Calculated properties

[r2SCAN on r2SCAN+rVV10 geometries] a free-standing (001) film of 6 cation layers cut from polar orthorhombic (Pca21) ZrO2, polar axis c, 1×2 cell, with 2 × (OH⁻ added on the positive face and H⁺ added on the negative face), doped with 1 N for O and 1 F for O per 53 Å² cell, dopants in the outermost cation layer at the polarization's positive face (remark: not checked against measurements; includes a lasting rearrangement of the host; sensitive to the arrangement of H): dopant-induced shift in the vacuum-level step ΔE_vac (P+ surface minus P− surface) = -0.50 eV
[PBEsol on r2SCAN+rVV10 geometries] a free-standing (101) film of 6 cation layers cut from tetragonal (P42/nmc) HfO2, indexed on a 3.6 × 3.6 × 5.2 Å cell, with 2 H2O taken up on each face, doped with 1 Ti for Hf per 45 Å² cell, dopants in the outermost cation layer at the face with the lower vacuum level before doping (remark: not checked against measurements; includes the doped film's leaving its phase; sensitive to the arrangement of H): vacuum-level shift on doping at the face where the level was initially higher minus that at the face where it was initially lower = 1.51 eV
[PBEsol on r2SCAN+rVV10 geometries] a free-standing (001) film of 6 cation layers cut from polar orthorhombic (Pca21) Hf0.5Zr0.5O2, polar axis c, Hf and Zr in alternate planes, 1×2 cell, with 2 × (OH⁻ added on the positive face and H⁺ added on the negative face), doped with 2 Dy for Hf and 1 O vacancy per 53 Å² cell, dopants in the outermost cation layer at the polarization's positive face (remark: not checked against measurements; includes a lasting rearrangement of the host; sensitive to the arrangement of H): dopant-induced shift in the vacuum-level step ΔE_vac (P+ surface minus P− surface) = -0.19 eV
[LDA on r2SCAN+rVV10 geometries] unsupported 6-cation-layer (111) slab cleaved from ferroelectric o-Hf₀.₅Zr₀.₅O₂ (Pca21), polar axis c, Hf and Zr in alternate planes, with 1 × (OH⁻ added on the positive face and H⁺ added on the negative face), doped with 1 La for Hf and 1 interstitial H per 45 Å² cell, dopants in the outermost cation layer at the polarization's positive face (remark: not checked against measurements; sensitive to the arrangement of H): dopant-induced shift in the vacuum-level step ΔE_vac (P+ surface minus P− surface) = -0.72 eV
[r2SCAN+rVV10] unsupported 6-cation-layer (111) slab cleaved from ferroelectric o-HfO₂ (Pca21), polar axis c, with 1 × (OH⁻ added on the positive face and H⁺ added on the negative face), doped with 2 Y for Hf and 1 O vacancy per 45 Å² cell, dopants in the outermost cation layer at the polarization's positive face (remark: not checked against measurements; includes a lasting rearrangement of the host; sensitive to the arrangement of H): dopant-induced shift in the vacuum-level step ΔE_vac (P+ surface minus P− surface) = -0.92 eV